First-principles data

We ran r2SCAN+U shifted to the HSE06 gap on triclinic barium yttrium titanium oxide Ba3YTi2O8 [P-1] and found that its calculated optical absorption onset relative to E_g is 0.08 eV, its photon energy at which the direct absorption coefficient reaches 10 μm⁻¹ is 1.42 eV, its direct optical absorption coefficient α at λ = 589 nm is 4.0 per μm and its ideal solar conversion efficiency of a 0.5 micron thick PV cell without phonon-assisted absorption is 27.9 %.
We ran r2SCAN shifted to the HSE06 gap with spin–orbit coupling on trigonal Pb2GeBr6 [P-31m] and found that its calculated optical absorption onset relative to E_g is 0.37 eV, its photon energy at which the direct absorption coefficient reaches 10 μm⁻¹ is 3.51 eV, its direct optical absorption coefficient α at λ = 589 nm is 0.00 per μm and its ideal solar conversion efficiency of a 0.5 micron thick PV cell without phonon-assisted absorption is 5.6 %.
We ran r2SCAN+rVV10 shifted to the HSE06 gap on fülöppite (Pb3Sb8S15) and found that its calculated optical absorption onset relative to E_g is 0.15 eV, its photon energy at which the direct absorption coefficient reaches 10 μm⁻¹ is 2.51 eV, its direct optical absorption coefficient α at λ = 589 nm is 0.00 per μm and its ideal solar conversion efficiency of a 0.5 micron thick PV cell without phonon-assisted absorption is 14.8 %.
We ran r2SCAN shifted to the HSE06 gap on monoclinic lithium magnesium neptunium selenide Li2MgNpSe4 [P2/m] and found that its calculated optical absorption onset relative to E_g is 0.26 eV, its photon energy at which the direct absorption coefficient reaches 10 μm⁻¹ is 2.37 eV, its direct optical absorption coefficient α at λ = 589 nm is 0.38 per μm and its ideal solar conversion efficiency of a 0.5 micron thick PV cell without phonon-assisted absorption is 17.1 %.